DFT results

We ran DFT (PBE) on a neutral Ti vacancy in Hf2TiC3 [P-3m1] (24-atom cell, from the pure elements) and found that its E$_{f}$ is 8.90 eV.

When the point defect Hf$_{Al}$ in barium aluminum tantalate [Fm$\bar{3}$m] (1-in-4 replacement) is calculated with DFT (PBEsol), the computed widest band gap in the vicinity of the Fermi level is 3.251 eV and the computed occupied-unoccupied gap is 0.000 eV.

We ran DFT (LDA) on a sheet of NiBr2 [R-3m] (1 layer) and found that its cleavage energy E$_{cl}$ is 0.23 J/m2.

When the neutral point defect V$_{Al}$ (next to 1 As and 3 P) in Al$_{2}$AsP [P3m1] (periodic cell with 32 atoms) is calculated with DFT (PBEsol) (remark: doubtful: the moment doesn't fit the electron count, so bands are partly filled on this k-mesh), the computed widest band gap in the vicinity of the Fermi level is 1.169 eV and the computed occupied-unoccupied gap is 0.000 eV.